Computed values

compound  symmetry  case  theory  HSE06 bandgap (50% HF exchange) [eV]
Mg4ZnAl3Cr4S16  P2/m  share: 50  HSE06 with 50% exact exchange  0.00